First-principles data

InCu4Ca (No. 216), neutral In vacancy defect (VIn), 24-atom host supercell | HSE06 | density of states N(E) averaged over approximately E_F ± 0.4 eV: 0.310 states/eV per atom
Al3PdRh2 (No. 123) | PBEsol | density of states N(E) averaged over approximately E_F ± 0.4 eV: 0.323 states/eV per atom | isotropic shear modulus μ (Hill approximation): 82.40 GPa | modulus of elasticity (Hill average): 216.8 GPa | stiffness matrix element C11: 314.2 GPa | stiffness matrix element C12: 120.4 GPa | stiffness matrix element C13: 168.0 GPa